Compound, Space group, Case, Functional, Remark, Surface formation energy [J/m^2]
BiSc₃Te₂(001) surface, No. 71, 18.6 Å thin film, r²SCAN+SOC, doubtful: it includes the strain energy of another functional's geometry, 0.71